Simulation summary

Q: What does GGA-PBEsol give for Ir self-diffusion along the coincidence interface of Ir(111) with bcc Ta(110) (domain matching at 6:5 surface unit cells, 19.5° twist, Ta carrying strains of 0.8% and -1.3%) (remark: the same calculation in r2SCAN missed its lab check; an idealized interface; metastable, as the host can rebuild around the defect)?
A: The formation energy of the Ir vacancy is 1.70 eV.